r2SCAN meta-GGA gives the Si adatom on Si-terminated MnP-type RhSi(011) (ideal cut, lowest-energy termination) (remark: not checked against measurements) an effective formation energy, measured from the perfectly stoichiometric bulk crystal at 300 °C of 0.43 eV.